compound, space group, theory, formation energy [eV/atom]
ScPt2Zn, P63/mmc, PBEsol, -0.90
gold tin antimonide (AuSnSb), P213, r²SCAN, -0.10